Calculated properties

r2SCAN+rVV10 gives anatase TiO2:Pb (1 Pb replacing Ti, 1 O vacancy, 8-formula-unit cell) (lowest-energy configuration in the search, zero-stress geometry, symmetry Cm) (remark: not checked against measurements; the anatase cell is partly reconstructed) a share of O in the valence band edge of 0.69, a share of Pb in the valence band edge of 0.24, a share of Ti in the valence band edge of 0.07 and a share of Ti in the conduction band edge of 0.97. ωB97M-V/SMD//B3LYP-D4 predicts that the aqueous cleavage of the Si-O bond of Si(OH)-O at a corner of the cube Si8O12, whose other corners bear H (a cluster model of SiO2) by HF with H3O⁺ (reactants plus 3 explicit H2O, preformed etchant complex conc. 1 M, associative mechanism) (remark: this method missed its lab check) has a gas-phase electronic part of the Gibbs energy barrier at 25 °C of 7.1 kJ/mol, a continuum solvation part of the Gibbs energy barrier at 25 °C of 18.7 kJ/mol, a zero-point part of the Gibbs energy barrier at 25 °C of 7.4 kJ/mol, a thermal enthalpy part of the Gibbs energy barrier at 25 °C of 3.6 kJ/mol and an entropic (-TΔS) part of the Gibbs energy barrier at 25 °C of 48.5 kJ/mol. RPBE on r2SCAN+rVV10 geometries predicts that Mg adatom on free-standing graphene with a hexavacancy (one six-membered ring missing) whose 6 rim atoms are replaced by O (remark: not checked against measurements) has a barrier to pass through the sheet from where it lands of 0.52 eV. DFT (LDA) predicts that charge-compensated Al-doped tetragonal HfO2 (P42/nmc) with Al on 12.5% of cation sites and vacancies on 3.12% of O sites (Hf28Al4O62 SQS supercell, one configuration, matched to the polar phase's (001) plane at +2% biaxial strain, own lowest-energy orientation) (remark: not checked against measurements; the tetragonal cell is distorted, and is tetragonal only on average) has a calculated band gap (counting any defect levels) of 4.09 eV. LAK on r2SCAN geometries gives heavily phosphorus-doped SiGe (F-43m, 1.5×10²¹ dopant atoms/cm³ on 6.25% of the silicon sites) (ordered alloy, periodic dopants in charge state q = 0, undoped lattice parameters from r2SCAN, w/o SOC) (remark: not checked against measurements; the sampled k-points may miss some valleys) a Fermi level above the conduction band edge (undoped host with as many electrons in jellium) of 0.348 eV. RPBE//r2SCAN+rVV10 predicts that the etch reaction LaF3(s) + 2 CH3OH(g) → LaF(OCH3)2(g) + 2 HF(g) of bulk LaF3 (P-3c1) (remark: only r2SCAN+rVV10 has a lab check's verdict) has an overall reaction energy per atom removed of 3.72 eV. transition-state theory on RPBE//r2SCAN+rVV10 predicts that the reaction Al(CH3)3(g) → Al(CH3)2* + CH3* (dissociative adsorption; Al(CH3)2 goes to the As atom and CH3 to the In atom) at two bonded surface atoms (bare In and bare As) on clean InAs(110) surface (1.57 nm² slab cell) (remark: r2SCAN+rVV10 missed its lab check on barriers) has a log10 of the rate of crossing the barrier in s⁻¹ (from the gas at 1 Torr, per free site, 400 °C) of -2.8, a log10 of the rate of crossing the barrier in s⁻¹ (from the gas at 1 Torr, per free site, 550 °C) of -2.2 and a log10 of the rate of crossing the barrier in s⁻¹ (from the gas at 1 Torr, per free site, 700 °C) of -1.8. r2SCAN-D4//ωB97X-D3(BJ) gives the gas-phase ion-pair formation e⁻ + GeH2Me → GeH2⁺ (as loosely held pieces) + CH3⁻ + e⁻ (remark: not checked against measurements) a thermochemical threshold energy at 0 K of 11.22 eV. ωB97X-D3(BJ) gives gaseous IrCp(CO)(CNMe) (name: carbonyl(cyclopentadienyl)(methyl isocyanide)iridium) a Hirshfeld charge on the Ir atom of 0.01 e, a Hirshfeld charge on the cyclopentadienyl ligand of -0.02 e, a Hirshfeld charge on the carbonyl ligand of -0.10 e and a Hirshfeld charge on the methyl isocyanide ligand of 0.11 e. optB86b-vdW on r2SCAN geometries predicts that Cu impurity in molybdenum monocarbide (P-6m2, no. 187) (rich conditions defined by equilibrium with the elemental solids or by vacancy formation energies falling to zero, other intermetallic or compound phases disregarded) (remark: not checked against measurements) has an equilibrium activation energy of diffusion as an interstitial, from its most stable site (Mo-rich) of 4.35 eV and an equilibrium activation energy of diffusion as an interstitial, from its most stable site (C-rich) of 4.80 eV. HSE06-D3(BJ)//r2SCAN+rVV10 with a CCSD(T) cluster correction gives the reaction SiH3(g) + Cl* → SiH3Cl(g) (abstraction by a radical) at a surface Ge atom on Cl-passivated Ge(001)-(2×1) (2.56 nm² slab cell) (remark: not checked against measurements) a reaction energy (from the separated reactants to the separated products) of -1.10 eV, a reaction energy (from the separated reactants to the adsorbed products, before desorption) of -1.42 eV and a desorption energy of the gaseous product of 0.32 eV. LAK on r2SCAN geometries predicts that an O atom (bonded to 1 Ga and 3 Zn; 2.92 Å from the defect) at an O vacancy holding two H (charge 0; as two H on metals; the missing O was bonded to 2 Ga and 1 Zn; nearest metals Zn at 1.9 Å, Ga at 1.9 Å, Ga at 2.1 Å, Ga at 3.0 Å and Ga at 3.1 Å) in amorphous oxide with a metal composition of In:Ga:Zn = 1:1:4 (remark: such values missed their lab check; a learned potential made the glass; includes a lasting rearrangement of the glass) has a quadrupole coupling C_Q of ¹⁷O of -3.51 MHz. HSE06 + Boltzmann transport with a constant mean free path predicts that AuPb2 (I4/mcm) (r2SCAN structure) (remark: not checked against measurements) has a transverse orbital magnetoresistance Δρ/ρ (averaged over three axes, with field times mean free path at 100 T nm) of 2.0 %, a transverse orbital magnetoresistance Δρ/ρ (averaged over three axes, with field times mean free path at 1000 T nm) of 44 %, a longitudinal orbital magnetoresistance Δρ/ρ (averaged over three axes, with field times mean free path at 100 T nm) of 1.1 % and a longitudinal orbital magnetoresistance Δρ/ρ (averaged over three axes, with field times mean free path at 1000 T nm) of 25 %. DLPNO-CCSD(T)/CBS//B3LYP-D4 plus ωB97M-V/SMD solvation gives the aqueous reaction Si(NH2)2F-NHSiH3 + HF + H3O⁺ (Si–N cleavage, silicon nitride cluster model) (reactants plus 3 explicit H2O, preformed etchant complex conc. 1 M, associative mechanism) (remark: this method missed its lab check; in ωB97M-V/SMD it lies below a neighboring minimum, so is no barrier from that side) a Gibbs energy of the third transition state relative to the separated reactants (H transfer, 25 °C) of -104.3 kJ/mol. PBE0-D3(BJ)//ωB97X-D3(BJ) predicts that the gas-phase ligand exchange Pt(MeCp)(CH3)3 + AlCl3 → Pt(MeCp)(CH3)2Cl + Al(CH3)Cl2 (remark: not checked against measurements; the saddle lies below the separated products) has an activation enthalpy at 298 K (from separated reactants, singlet path) of 50.3 kJ/mol. PBEsol on r2SCAN+rVV10 geometries gives wurtzite ZnO with a proton bonded to O at its 180° (21-30) domain wall (IDB*, kink density 1 per 2.5 cells, wall displacement via kink migration, charge +1, wall coverage one defect per 89 Å²) (remark: not checked against measurements) a barrier for the same area of wall without the defect of 0.482 eV.